crystal, space group, system, functional, remark, result
Sr2CaBN3, P4/mmm, "(110) surface, 13.0 Å thick film", HSE06, -, mean distance to the closest neighbouring atom 1.943 angstrom; slab thickness d between the centres of the outermost atoms 10.65 angstrom; shortest interatomic distance 1.343 angstrom
BaSnNb2O8, C2/m, "(100) surface, 13.5 Å thick film", HSE06, -, mean distance to the closest neighbouring atom 1.896 angstrom; slab thickness d between the centres of the outermost atoms 12.77 angstrom; shortest interatomic distance 1.722 angstrom
Ga3SeS2, Cm, "sheet, 1 layer", r2SCAN+D3(BJ), -, mean distance to the closest neighbouring atom 2.362 angstrom; z_max − z_min of the atomic positions 4.705 angstrom; lattice parameter a 3.652 angstrom; lattice parameter b 18.93 angstrom
MgAg2GeO4, I-4, "(100) surface, 5.0 Å thick film", PBEsol, -, mean distance to the closest neighbouring atom 1.881 angstrom; slab thickness d between the centres of the outermost atoms 4.148 angstrom; shortest interatomic distance 1.720 angstrom
CrRhAs, P-62m, "(10-10) surface, 11.1 Å thick film", r²SCAN, not the ground state, mean distance to the closest neighbouring atom 2.496 angstrom; slab thickness d between the centres of the outermost atoms 9.776 angstrom; shortest interatomic distance 2.428 angstrom
Y2PtAs2, -, "(11-20) film, roughly 8 angstroms thick, using the ordered phase's crystallographic axes, outermost platinum atoms replaced by silver", PBEsol, -, mean distance to the closest neighbouring atom 2.684 angstrom; z_max − z_min of the atomic positions 6.911 angstrom; separation between a replacement atom and the closest atom in the rest of the thin film 2.578 angstrom
La3Co3Bi, P63/m, "(0001) surface, 6.3 Å thick film", r²SCAN, -, mean distance to the closest neighbouring atom 2.348 angstrom; slab thickness d between the centres of the outermost atoms 4.580 angstrom; shortest interatomic distance 2.068 angstrom
Ga3Al2SbN3As3, P31m, "(10-10) surface, 15.4 Å thick film", r²SCAN, -, mean distance to the closest neighbouring atom 2.112 angstrom; slab thickness d between the centres of the outermost atoms 15.34 angstrom; shortest interatomic distance 1.868 angstrom
Sc4IrCu2In, R-3m, "(11-20) surface, 11.6 Å thick film", r²SCAN, -, mean distance to the closest neighbouring atom 2.718 angstrom; slab thickness d between the centres of the outermost atoms 9.884 angstrom; shortest interatomic distance 2.575 angstrom
Sc5ZrRh6, Cmmm, "(010) surface, 13.5 Å thick film", r²SCAN, -, mean distance to the closest neighbouring atom 2.734 angstrom; slab thickness d between the centres of the outermost atoms 11.59 angstrom; shortest interatomic distance 2.615 angstrom
Ca2Pd4InSn, -, "(10-10) film, about 8 Å thick, with Sr for the outermost Ca", PBEsol, -, mean distance to the closest neighbouring atom 2.732 angstrom; z_max − z_min of the atomic positions 6.646 angstrom; separation between a replacement atom and the closest atom in the rest of the thin film 3.031 angstrom
InGaAs2, R-3m, "(11-20) surface, 7.7 Å thick film", r²SCAN, -, mean distance to the closest neighbouring atom 2.605 angstrom; slab thickness d between the centres of the outermost atoms 6.786 angstrom; shortest interatomic distance 2.473 angstrom
TiCo3Al2, P4/mmm, "(110) surface, 8.2 Å thick film", PBEsol, -, mean distance to the closest neighbouring atom 2.421 angstrom; slab thickness d between the centres of the outermost atoms 6.393 angstrom; shortest interatomic distance 2.354 angstrom
TeSe, P212121, "(010) surface, 9.9 Å thick film", PBEsol, -, mean distance to the closest neighbouring atom 2.619 angstrom; slab thickness d between the centres of the outermost atoms 7.524 angstrom; shortest interatomic distance 2.502 angstrom
Cs2AgAuCl2Br4, I4/mmm, "(100) surface, 11.3 Å thick film", HSE06, -, mean distance to the closest neighbouring atom 2.676 angstrom; slab thickness d between the centres of the outermost atoms 11.30 angstrom; shortest interatomic distance 2.349 angstrom
IrInO4, P2/c, "(001) surface, 10.6 Å thick film", r²SCAN, -, mean distance to the closest neighbouring atom 1.943 angstrom; slab thickness d between the centres of the outermost atoms 9.746 angstrom; shortest interatomic distance 1.808 angstrom